Sr4GeSi(0001) [R-3m]; the study of adsorption in HSE06+D4 (starting from r2SCAN's structures); sulfur adsorption energy E_ads at the HSE06-D4 level: -2.17 eV
chalcopyrite MgSiSb2(102); the study of adsorption in HSE06+D4 (starting from r2SCAN's structures); sulfur adsorption energy E_ads at the HSE06-D4 level: -0.89 eV